Formula  Space group  Theory  Mean Na-site bond distance (CN = 14) [Å]
Na2PbZn2S4  C2/m  HSE06 hybrid DFT  3.514